First-principles data

formula  symmetry  theory  remark  enthalpy of mixing ΔH_mix from the P21/m end members Ge₂SbSe₃ and Ge₂SbTe₃ [meV/atom]
ordered Ge₂SbTe₂.₅Se₀.₅  No. 6  HSE06  doubtful: it includes the strain energy of another functional's geometry  0.068
Ge₂SbTe₂Se  No. 6  r2SCAN  doubtful: it includes the strain energy of another functional's geometry  6.080